First-principles data

Compound & Symmetry & Case & Method & Remark & Result \\
\hline
BaAgNaSe$_2$ & Cmme & in the BaAgCuSe$_2$ lattice & DFT (r2SCAN) & - & direction-averaged hole mass m$_h$ (harmonic mean) 0.577 mₑ; polycrystalline shear modulus in the Voigt-Reuss-Hill approximation 21.52 GPa; E$_{VRH}$ 57.44 GPa; polycrystalline Poisson's ratio ν (Hill average) 0.335; longitudinal wave velocity of the polycrystalline aggregate 3.869 km s⁻¹ \\
NbRhNi$_2$ & P4/mmm & - & DFT (r2SCAN) & - & compression modulus 242 GPa \\
Y2GaAl4Si & Amm2 & +0.75% biaxial strain in the (001) plane & hybrid DFT (HSE06) & - & average volume per atom 19.1 Å³/atom \\
Pb2LiCuS2F2 & P-4m2 & - & hybrid DFT (HSE06) & doubtful & direction-averaged hole mass m$_h$ (harmonic mean) 1.831 mₑ \\
K$_2$H$_4$CoTe$_2$O$_{10}$ & P$\bar{1}$ & - & LDA+U & - & net magnetization 0.16 μ_B/atom \\
ZnWN$_2$ & P6$_3$/mmc & - & hybrid DFT (HSE06) & without LO-TO splitting & ω$_{max}$(Γ) 772 1/cm \\
NiAs-type niobium monosulfide & P6$_3$/mmc & - & HLE17 & - & calculated E$_g$ 0.00 eV \\
Y2Ni4AlGe3 & P-4m2 & -1.5% uniaxial strain along [100] & HISS & - & electronic DOS in a window of about ±0.2 eV centered on the Fermi energy 0.415 states/eV per atom \\
Mg$_3$Ga$_2$O$_6$ & R3m & in the Mg$_3$In$_2$O$_6$ lattice & LMBJ & doubtful & direction-averaged hole mass m$_h$ (harmonic mean) 3.772 mₑ \\
Y5P & R-3m & - & DFT-PBEsol & - & average volume per atom 29.3 Å³/atom \\
V$_2$MoAl & P4$_2$/mmc & - & DFT (r2SCAN) & - & a-axis length 4.807 Å; unit-cell edge length c 4.924 Å; calculated density 6.562 g/cc; average nearest-neighbour interatomic distance 2.480 Å; shortest Mo nearest-neighbour distance 2.462 Å; longest Mo–X distance (X = first-shell neighbor) 2.952 Å \\
SnPt3S8 & C2/m & - & r²SCAN+rVV10 & - & electron effective mass m* 0.43 mₑ \\
Pt2BiSbAs2 & P21 & - & WC & - & electronic DOS in a window of about ±0.4 eV centered on the Fermi energy 0.204 states/eV per atom \\
Zn4Se2STe & I-42m & - & DFT (r2SCAN) & - & formation energy per atom -0.79 eV per atom \\
KNCO & R3m & - & DFT (r2SCAN) & - & electron effective mass m* 0.66 mₑ \\
ZrPo & P6$_3$/mmc & under uniaxial strain of +0.5% in the [1$\bar{1}$00] direction & PBEsol+SOC & - & electronic DOS in a window of about ±0.2 eV centered on the Fermi energy 0.330 states/eV per atom; strain energy 0.160 meV atom⁻¹; σ (uniaxial, tension positive) 0.416 GPa \\